| Formula | Symmetry | System | Theory | Remark | Result |
|---|---|---|---|---|---|
| TaNb4 | C2/m, No. 12 | - | r2SCAN meta-GGA | - | average volume per atom 18.0 Å³/atom |
| Cd4ZnSTe4 | R3m, No. 160 | - | GGA-PBEsol | - | minimum optical phonon frequency ω_min at the Γ point (imaginary modes negative) 21.59 cm-1 |
| ScCoBC | Pmc21 | - | GGA-PBEsol | - | average volume per atom 10.7 Å³/atom |
| Sn3Ge5S8 | Cm, No. 8 | Cm ordering, 38% unlike pairs | GGA-PBEsol | - | density 4.868 g/cm3; mean NN distance 2.609 angstrom; lattice parameter a 6.789 angstrom; unit-cell parameter b 3.861 angstrom; cell length c 25.48 angstrom; conventional unit cell angle β 94.58 ° |
| SrPbPI | Pmm2, No. 25 | in the SrPbPBr lattice | HSE06 hybrid DFT | - | calculated smallest valence-to-conduction band gap at the same k-point 1.559 eV; median optical transition energy 4.378 eV |
| C7H8S | P21, No. 4 | - | r²SCAN+D3(BJ) | - | mean first-shell distance ⟨R⟩ for the S site 1.348 angstrom |
| SnSe | - | two-dimensional crystal, +1.5% in-plane biaxial strain | WC | - | VBM depth below vacuum 4.39 eV |
| Ba4Mg3Cu | P4/mmm | - | AM05 | - | heat of formation 0.02 eV/atom |
| Na2LiAsSe4 | I-4, No. 82 | - | HSE06 hybrid DFT | - | calculated smallest valence-to-conduction band gap at the same k-point 1.987 eV; hole conductivity effective mass (directional harmonic mean) 0.972 m_e; median optical transition energy 6.352 eV |
| Na2LiCa6N3Se3 | C2/m, No. 12 | under biaxial strain of -1.5% in the (100) plane | r2SCAN meta-GGA | - | energy relative to the unstrained structure 4.135 meV/atom; mean in-plane stress σ∥ (positive = tensile) -2.184 GPa |
| PuSn3 | Pm-3m, No. 221 | - | DFT-LDA | not the ground state | C12 56.11 GPa; C44 48.55 GPa; maximum site-projected spin moment 5.008 Bohr magnetons; polycrystalline Poisson's ratio ν (Hill average) 0.276; vL (polycrystal) 3.505 km s⁻¹; vt (polycrystal) 1.950 km s⁻¹ |
| TaRu3O8 | R-3, No. 148 | - | AM05 | - | calculated band gap 0.00 eV |
| PbSc2ZrO6 | R32 | - | SevenNet-0 (machine-learned potential) | - | minimum optical phonon frequency ω_min at the Γ point (imaginary modes negative) -243.1 cm-1 |
| TiCu2Zn | P4/mmm | - | r2SCAN meta-GGA | - | density of states within about 0.2 eV of the Fermi energy 0.811 states/eV per atom; mean magnitude of the group velocity on the Fermi surface 4.238 10⁵ m/s |
| Mg2NiCd | Fm-3m, No. 225 | - | MACE-MPA-0 (machine-learned potential) | without LO-TO splitting | highest Γ-point phonon frequency 243 cm-1 |
| Cd3Sn2SeTe4 | R3m, No. 160 | - | PET-OMat-S (machine-learned potential) | doubtful: the cell's symmetry or starting geometry may have kept it from a lower structure | heat of formation -0.32 eV/atom |
| Mo5CoPd3Pt | Pmm2 | on the lattice of Cu5CoPd3Pt | HSE06 hybrid DFT | - | magnetic moment per atom 0.16 μB/atom |
| V3WTi2C6 | C2/m, No. 12 | - | SevenNet-0 (machine-learned potential) | - | bulk modulus K 284 GPa |
| Y2CBrCl | Cm, No. 8 | Cm ordered phase | DFT-LDA | doubtful: it includes the strain energy of another functional's geometry | ΔE relative to the P1 configuration 0.133 meV/atom |
| V5S4 | I4/m, No. 87 | -0.5% [001] uniaxial strain | MS-B86bl | - | density of states within about 0.2 eV of the Fermi energy 0.591 states/eV per atom |
| FeCo4Ni8 | C2/m, No. 12 | 8 GPa | HISS | - | calculated band gap 0.00 eV |
| Ag2CaSiS4 | Pmn21, No. 31 | under biaxial strain of +3% in the (001) plane | r2SCAN meta-GGA | - | calculated smallest valence-to-conduction band gap at the same k-point 2.503 eV |
| SrZrSe3 | Pnma, No. 62 | -1% [001] uniaxial strain | MACE-MPA-0 (machine-learned potential) | - | energy relative to the unstrained structure 0.527 meV/atom; uniaxial normal stress (compression negative) -0.632 GPa |
| Sc2Si4O11 | P-1, No. 2 | -0.8% [100] uniaxial strain | HSE06+D3(BJ) | - | calculated smallest valence-to-conduction band gap at the same k-point 5.977 eV |
| Ba2IrNiZn6 | R-3m, No. 166 | +1% [1-100] uniaxial strain | r2SCAN meta-GGA | - | lattice parameter a 6.716 angstrom; cell length c 16.72 angstrom; density 7.049 g/cm3; mean NN distance 2.565 angstrom; shortest Ni–X distance (X in the first shell) 2.353 angstrom; longest Ni–neighbour distance in the first coordination sphere 2.357 angstrom |
| TiVSn2S8 | P-3m1, No. 164 | under biaxial strain of -1.2% in the (0001) plane | PBEsol+SOC | - | density of states within about 0.4 eV of the Fermi energy 0.307 states/eV per atom; maximum site-projected spin moment 1.126 Bohr magnetons; largest absolute orbital contribution to an atom's magnetic moment 0.012 Bohr magnetons |
| Gd2Pt4Hg2As3 | I41/amd, No. 141 | - | PBE+U | - | average volume per atom 21.1 Å³/atom |
| In5GaP4Sb2 | Pmm2, No. 25 | under biaxial strain of +1.6% in the (010) plane | HSE06 hybrid DFT | - | calculated smallest valence-to-conduction band gap at the same k-point 0.301 eV |
| Y2Zr2Se7 | C2/m | - | HSE06 hybrid DFT | - | density 4.256 g/cm3; mean NN distance 2.602 angstrom; lattice parameter a 8.353 angstrom; unit-cell parameter b 12.24 angstrom; cell length c 7.019 angstrom; conventional unit cell angle β 97.04 ° |
| Al3PAs2 | I-4m2, No. 119 | in the Ga3PAs2 lattice | LMBJ | - | calculated smallest valence-to-conduction band gap at the same k-point 2.478 eV |
| TiVN2 | C2/m | +1.5% uniaxial strain along [001] | GGA-PBEsol | - | density of states within about 0.2 eV of the Fermi energy 0.384 states/eV per atom; energy relative to the unstrained structure 2.457 meV/atom; uniaxial normal stress (compression negative) 6.049 GPa |
| NiIrGe2 | P21/c, No. 14 | - | GGA-PBEsol | - | density of states within about 0.4 eV of the Fermi energy 0.332 states/eV per atom |